Crystal; System; Method; Remark; Result
PbHfO₃ (perovskite); stress-free, space group R3c, pseudocubic axes a ≤ b ≤ c, single domain at 0 K and fixed strain; DFT (LDA); "not checked against measurements; the cell is polar, so this may be a frozen ferroelectric's response"; "secant permittivity along c between ±1 MV/cm 73.3; induced dipole moment per unit volume at 1 MV/cm along +c or −c, whichever is dielectrically stiffer 5.38 μC cm⁻²; stored energy density U for a 1 MV/cm field in the less polarizable sense of the c axis 2.61 J/cm³; field-induced polarization at 1 MV/cm along c (softer field polarity) 7.43 μC cm⁻²; stored energy density at 1 MV/cm along c (softer field polarity) 3.98 J/cm³"
oxygen-deficient Al-doped rutile TiO₂ (2 Ti-site Al and 1 O vacancy in 8 f.u.); lowest arrangement found, (001) film at +2% biaxial strain, space group Cm; r2SCAN+rVV10; not checked against measurements; "strain-induced energy change ΔE from the zero-stress state 23.2 meV per formula unit; average in-plane stress (tensile positive) 5.7 GPa"